Computed values

compound & space group & case & theory & remark & result \\
\hline
TaNb2 & Fmmm & -2.4% biaxial strain in the (001) plane & LDA & - & density of states within about 0.2 eV of the Fermi level 1.466 states/eV per atom; mean Fermi velocity 4.624 10⁵ m/s \\
ordered NbAs0.25P0.75 & Cm, #8 & (001) plane strained biaxially by +3% & r2SCAN+rVV10 & doubtful & density of states within about 0.2 eV of the Fermi level 0.130 states/eV per atom \\
AlCu & Pm-3m, #221 & - & LDA & - & density of states within about 0.2 eV of the Fermi level 0.324 states/eV per atom; mean Fermi velocity 9.083 10⁵ m/s \\
ε-Ag3Sn & Pmmn, #59 & - & revTPSS & doubtful: the k-mesh, or the interpolation on it, may be too coarse & density of states within about 0.2 eV of the Fermi level 0.256 states/eV per atom \\
CrFeBr4 & Cm, #8 & - & LDA & - & density of states within about 0.2 eV of the Fermi level 0.885 states/eV per atom; spin polarisation near the Fermi level -32.58 %; largest spin moment on one atom 3.428 μB \\
SnGeSi & P3m1, #156 & -2% uniaxial deformation along [11-20] & PBEsol & - & density of states within about 0.2 eV of the Fermi level 0.051 states/eV per atom; energy relative to the unstrained cell 3.143 meV/atom; uniaxial stress, positive in tension -1.967 GPa \\
V & Im-3m, #229 & - & rev-vdW-DF2 & - & density of states within about 0.2 eV of the Fermi level 1.775 states/eV per atom; mean Fermi velocity 3.979 10⁵ m/s \\
CoIrRu2CuAl5 & Pm, #6 & - & PBEsol & - & density of states within about 0.2 eV of the Fermi level 0.323 states/eV per atom; spin polarisation near the Fermi level -1.44 %; largest spin moment on one atom 0.194 μB \\
K2PdH4 & I4/mmm & - & PBEsol & - & density of states within about 0.2 eV of the Fermi level 0.174 states/eV per atom \\
D022 VNi3 & I4/mmm & - & PBE & - & density of states within about 0.2 eV of the Fermi level 0.654 states/eV per atom; mean Fermi velocity 2.753 10⁵ m/s \\
PbGeCS & P3m1, #156 & -1.5% biaxial (0001) strain at constant perpendicular cell length & r2SCAN+D3(BJ) & doubtful & density of states within about 0.2 eV of the Fermi level 0.082 states/eV per atom \\
GeNbO4 & R-3m & - & LDA (VWN) & - & density of states within about 0.2 eV of the Fermi level 0.265 states/eV per atom \\
Pd4Se & P-421c, #114 & (001) plane strained biaxially by +1% & r2SCAN & - & density of states within about 0.2 eV of the Fermi level 0.470 states/eV per atom; energy relative to the unstrained cell 1.353 meV/atom; mean in-plane stress, positive in tension 1.410 GPa \\
TiNbH4 & R-3m, #166 & - & r2SCAN & - & density of states within about 0.2 eV of the Fermi level 0.363 states/eV per atom \\
HfTi4N5 & Immm & at 8 GPa & optB88-vdW & - & density of states within about 0.2 eV of the Fermi level 0.409 states/eV per atom \\
ordered Hf0.5Zr0.5WMo & Imm2, #44 & - & PBEsol & - & density of states within about 0.2 eV of the Fermi level 0.488 states/eV per atom \\